First-principles data

PET-OMAD-S (machine-learned potential) run on B₃NP₂ (space group No. 156) finished: C44 = 147.3 GPa, VRH Poisson's ratio = 0.207, empirically estimated Vickers hardness = 21.81 GPa, polycrystalline longitudinal sound velocity = 11.23 km s⁻¹, aggregate shear-wave velocity V_S = 6.830 km s⁻¹, Debye temperature from elastic constants = 1054 K
PBE run on Ba3CdV2O9 (space group P-3m1) finished: formation energy from the elements = -2.40 eV per atom
PBE run on W2Co2CS (space group Pmn21), +2% uniaxial strain along [010] finished: electronic DOS in a window of about ±0.4 eV centered on the Fermi energy = 0.600 states/eV per atom, E_strained − E_unstrained = 0.096 meV per atom, σ (uniaxial, tension positive) = 0.815 GPa
LDA run on HfTi₃O₈ (space group No. 10), (100) biaxial strain, ε = -1% finished: directionally averaged hole effective mass (harmonic mean) = 2.530 mₑ, E_strained − E_unstrained = 2.219 meV per atom, direction-averaged in-plane stress σ_ip (positive for tension) = -3.134 GPa
WC run on TaNbN₂ (space group No. 7) (remark: doubtful: it includes the strain energy of another functional's geometry) finished: formation energy from the elements = -1.51 eV per atom
PBE+U run on PbTiO₃ (space group No. 38) finished: calculated energy band gap = 2.13 eV
r²SCAN run on β-brass (CuZn) (space group No. 221), (110) biaxial strain, ε = -3.6% finished: theoretical density = 8.999 g/cm3, nearest-neighbor distance averaged over all atoms = 2.440 angstrom, smallest first-neighbour distance of copper = 2.440 angstrom, distance from Cu to its farthest first-shell neighbor = 2.544 angstrom, relative change in the (110) interplanar spacing = 2.502 % [experimental value: unstrained CuZn (zhanghengite, Pm-3m): density = 8.32 g/cm³ (calculated from X-ray cell)]
PBE run on Au₂S (space group No. 224) finished: theoretical density = 9.377 g/cm3 [experimental value: density = 11 g/cm³ (cubic, 298 K)]